Simulation summary

r2SCAN, of the electrons alone, at long wavelengths run on Co2(CN2)3 [R-3c] finished: refractive index n = 3.500, n_max − n_min = 2.248
HSE06 run on As2 Cd2 Sr1 [P-3m1] finished: calculated smallest direct band-gap energy Eg,dir = 0.87 eV
r2SCAN run on B1 H3 Li1 [C2/c] finished: E_f = -0.37 eV per atom
the Bethe-Salpeter equation (on r2SCAN's bands) run on β-HgCrO4 finished: BSE-calculated electron–hole binding energy of the lowest-lying spin-singlet exciton = 0.504 eV, energy of the first bright exciton relative to the lowest singlet exciton = 119 meV, energy of the first non-dark singlet exciton relative to the lowest singlet = 119 meV, first bright exciton's total oscillator strength = 0.20 per nm³, oscillator strength f of the lowest-energy bright exciton, maximized over light polarization = 0.6 per nm³, E(S1) − E(T1) = 290.4 meV
r2SCAN+rVV10 run on Cu2WTe4 [P-42m] finished: E_f = -0.04 eV per atom
r2SCAN+rVV10 with independent particles and HSE06's gap, where absorption reaches 1 per μm run on Cu1 I6 Rb1 Zn1 [P2] (remark: by direct transitions alone, 0.09 eV above the indirect gap) finished: photon energy at which the absorption coefficient reaches 1 μm⁻¹ = 1.66 eV
PBEsol run on Ga1 Ge1 Ir1 [F-43m] finished: ρ = 10.89 g cm⁻³, density of states at the Fermi energy = 0.55 per eV per atom
r2SCAN+rVV10, for the best-conducting or the mean polarisation run on ThCuSi [P63/mmc] (remark: above a zero of ε1 at 0.66 eV that is too damped to count) finished: first plasmon energy Ep (best-conducting or mean polarisation) = 14.86 eV
r2SCAN run on Ge1 Li8 O6 [P63cm] finished: net magnetic moment μ = 0.00 Bohr magnetons per atom
r2SCAN+rVV10 run on PbFCl-type SrIF finished: E_f = -3.17 eV per atom
r2SCAN+rVV10 run on K1 N1 O5 Ti3 [Cmcm] (remark: without LO-TO splitting) finished: highest phonon wavenumber at q = 0 (without LO–TO splitting) = 747 cm⁻¹
r2SCAN+rVV10 run on LiY(CN2)2 [Pbcn] finished: ρ = 2.86 g cm⁻³, energy relative to the most stable decomposition products = 20 meV per atom, cohesive energy = 5.97 eV per atom